Computed values

When Li2Te2O5 (space group Pccn) is calculated with r2SCAN meta-GGA, the conduction-band effective mass along b is 1.7 m_e, the electron effective mass along [001] is 2.0 m_e and the electron effective mass along [100] is 12 m_e.
We ran r2SCAN meta-GGA on TbS2 (space group P4/nmm) and found that its L* (CIELAB colour) is 71, its CIELAB a* is 9, its b* (CIELAB color) is 44 and its metric chroma C*ab is 45.